First-principles data

Calculations on the (10-10) surface plane of trigonal titanium aluminide (TiAl) (space group P-3m1) (film 7.7 angstroms in thickness) with DFT (LDA) yield a WF of 4.14 eV.